DFT results

| compound | system | theory | remark | shortest Ge-O bond length between adsorbate and surface [angstrom] | largest change in Ge-H bond length on adsorption [angstrom] |
|---|---|---|---|---|---|
| α-cristobalite SiO2(101) (4.9 single silanols per nm²) with adsorbed GeH2 | molecular adsorption, coverage 0.61 nm⁻² | r2SCAN+rVV10 | at best metastable, as a reacted form is lower in r2SCAN+rVV10 | 2.15 | -0.020 |